Simulation summary

tetragonal Fr2RaAm2O7 in No. 139 by DFT (r2SCAN) -> magnetic moment per atom 0.0 Bohr magnetons per atom
CrNi9Sn2 in P4/mmm by DFT (r2SCAN) -> magnetic moment per atom 0.2 Bohr magnetons per atom
monoclinic SrBi(CO3)2 in No. 15 by DFT (r2SCAN) -> magnetic moment per atom 0.0 Bohr magnetons per atom
monoclinic TlCuUS4 in No. 11 by DFT (r2SCAN) -> magnetic moment per atom 0.2 Bohr magnetons per atom
monoclinic Y2Co2Cu in No. 15 by DFT (r2SCAN) -> magnetic moment per atom 0.0 Bohr magnetons per atom
Na5Eu4Si4O16F in I-4 by DFT (r2SCAN) -> magnetic moment per atom 0.8 Bohr magnetons per atom
monoclinic NiPd4Pt in No. 12 by DFT (r2SCAN) -> magnetic moment per atom 0.5 Bohr magnetons per atom
rhombohedral Na3Np3SnS8 in No. 166 by DFT (r2SCAN) -> magnetic moment per atom 0.8 Bohr magnetons per atom
K2NpGeTe4 in P2/m by r2SCAN+rVV10 -> magnetic moment per atom 0.0 Bohr magnetons per atom
tetragonal Rb3Mn2Br5Cl2 in No. 139 by r2SCAN+U+rVV10 -> magnetic moment per atom 0.0 Bohr magnetons per atom
hexagonal Zr6MnAu2 in No. 189 by DFT (r2SCAN) -> magnetic moment per atom 0.0 Bohr magnetons per atom
orthorhombic GdCoH3 in No. 63 by DFT (r2SCAN) -> magnetic moment per atom 0.0 Bohr magnetons per atom
Mn14CoRu in Cmmm by DFT (r2SCAN) -> magnetic moment per atom 0.5 Bohr magnetons per atom
monoclinic CuFeV4O12 in No. 5 by r2SCAN+U -> magnetic moment per atom 0.0 Bohr magnetons per atom
rhombohedral Rb2LiZnF6 in No. 166 by DFT (r2SCAN) -> magnetic moment per atom 0.1 Bohr magnetons per atom
Fe2RhPt in I4/mmm by DFT (r2SCAN) -> magnetic moment per atom 0.0 Bohr magnetons per atom